Computed values

rhombohedral Zn<sub>3</sub>CoMg<sub>2</sub> in R-3m, No. 166, neutral Mg-on-Co antisite (Mg<sub>Co</sub>), periodic cell with 24 atoms by GGA-PBEsol → density of states N(E) averaged over approximately E<sub>F</sub> ± 0.4 eV 0.422 states/eV per atom, spin polarization near the Fermi level -3.25 %, net spin magnetisation per cell 0.409 μ_B, max. atomic spin moment m<sub>s</sub> 0.136 μ_B